rock-salt ScSe, +1.6% uniaxial strain parallel to [111]
functional: MACE-MPA-0 (machine-learned potential)
lowest Γ-point phonon frequency excluding acoustic modes (imaginary reported as negative): 190.2 cm^-1

tetragonal Zn5MgP [P4/mmm]
functional: PET-OMat-S (machine-learned potential)
lowest Γ-point phonon frequency excluding acoustic modes (imaginary reported as negative): 64.16 cm^-1